DFT results

Hf$_3$Mo$_3$C$_4$Si$_2$ [P$\bar{3}$m1, no. 164], on the lattice of Ti3Mo3C4Si2 by revPBE -> density of states within about 0.4 eV of the Fermi level 0.413 states/eV per atom
Ru2NiAl3 [Pmmm] by DFT-LDA -> density of states within about 0.4 eV of the Fermi level 0.349 states/eV per atom
Fe$_2$CoNiB$_2$ [Pma2, no. 28], +1.5% biaxial strain in the (001) plane by GGA-PBEsol -> density of states within about 0.4 eV of the Fermi level 0.885 states/eV per atom, spin polarisation near the Fermi level -31.47 %, largest spin moment on one atom 1.826 μB, mean in-plane stress, positive in tension 5.827 GPa
MoCo$_2$NiSi$_8$ [R3m, no. 160] by SCAN -> density of states within about 0.4 eV of the Fermi level 0.308 states/eV per atom
HfNbTi$_2$O$_8$ [Cmmm, no. 65] by WC (remark: doubtful) -> density of states within about 0.4 eV of the Fermi level 0.347 states/eV per atom, spin polarisation near the Fermi level 37.10 %
ZrNb$_3$O$_8$ [C222, no. 21] by GGA-PBEsol -> density of states within about 0.4 eV of the Fermi level 0.385 states/eV per atom
La$_7$Co$_3$ [P6$_3$mc, no. 186], on the lattice of La7Pd3 by r²SCAN -> density of states within about 0.4 eV of the Fermi level 1.177 states/eV per atom
LiNb2O5 [Pmmn] by DFT-LDA -> density of states within about 0.4 eV of the Fermi level 0.123 states/eV per atom